First-principles data

Stillinger-Weber (force field) gives monoclinic Zn2CdSTeSe [Cm] an average volume per atom of 25.4 Å^3/atom.

r²SCAN predicts that Sr substituting for Na in NaLi2CrO4 [I-42m] (1 in 4) has a theoretical largest spacing between adjacent energy levels near the Fermi level of 2.117 eV and a theoretical highest occupied to lowest unoccupied eigenvalue gap of 0.000 eV.